DFT results

BaIn$_{2}$Sb$_{4}$ [Pnma]
functional: r²SCAN+rVV10
ΔE(VB1–VB2): 0.13 eV

Fr$_{2}$Pb$_{2}$O$_{3}$ [I2$_{1}$3]
functional: r²SCAN+rVV10
ΔE(VB1–VB2): 0.88 eV